Computed values

crystal & symmetry & case & theory & remark & result \\
\hline
(0 1 0) Hf2ZrTiN2 surface & #38 & 15.0-Å-thick slab & MS-PBEl & doubtful: it includes the strain energy of another functional's geometry & surface energy 2.3 J/m2 \\
EuCoO3 & Pnma & - & r²SCAN & doubtful & cell volume per atom 11 Å^3/atom \\
(1 1 0) La2Rh2Ga surface & #64 & 5.1-Å-thick slab & HSE & - & calculated bandgap 0.0 eV \\
(1 0 0) Pt4Pd4Bi surface & #139 & 8.5-Å-thick slab & GGA-PBEsol & - & surface energy 1.8 J/m2 \\
BaPdZnAl & R3m & - & PET-OMAD-S (machine-learned potential) & - & incompressibility 53 GPa \\
Pt13Ag3 & #38 & neutral silver-site vacancy (next to 2 Ag and 10 Pt), Pt-rich limit, 32-atom supercell & GGA-PBEsol & - & energy of formation 1.1 eV \\
(11-20) BaSrPtGe surface & #160 & 4.4-Å-thick slab & DFT-LDA & - & electron work function 2.9 eV \\
TaIr & #51 & cadmium at the iridium position (site 2 of 2), substitution level 1/12 & vdW-DF-cx & - & N(E) within ~0.4 eV of EF 0.766 states/eV per atom \\
ZrNb3C3 & R3m & (11-20) surface, 7.9 Å film & MACE-MPA-0 (machine-learned potential) & - & surface energy 2.5 J/m2 \\
FeIrPt6 & #139 & - & HISS & - & calculated bandgap 0.0 eV \\
EuGe2-type barium disilicide & - & neutral potassium interstitial, Si-rich limit, 54-atom supercell & PET-OMat-S (machine-learned potential) & doubtful: the cells may differ in a second way, such as a distortion that only some of them made, so their differences needn't come from the stated change & energy of formation 3.2 eV \\
Zr3Fe2Au & #123 & - & EAM (force field) & - & C44 63.15 GPa; isotropic Poisson ratio (VRH) 0.366; isotropic aggregate VP 4.545 km s⁻¹; polycrystalline shear wave velocity 2.092 km s⁻¹; Debye temperature (elastic) 269.9 K \\
TlHgInBr5Cl & #1 & - & DFT-LDA & doubtful: it relaxed to a cell whose proportions differ from the given one's by over 8% & harmonic mean of the directional hole effective masses 1.031 mₑ; mixing enthalpy with respect to P312 TlHgInCl6 and P312 TlHgInBr6 -3.090 meV per atom \\
disilicon carbide (Si2C) & #119 & neutral silicon-site vacancy (next to 4 C), 54 atoms per supercell & r²SCAN & - & average outward breathing displacement of the defect's nearest neighbours 0.244 Å; maximum atomic displacement in the host lattice 0.246 Å \\
Ca2TiGeO6 & #87 & - & r²SCAN & - & cell volume per atom 11 Å^3/atom \\
LiCrBr4 & #10 & ultrathin sheet, 3-layer & LDA+U & - & ionization energy 6.7 eV \\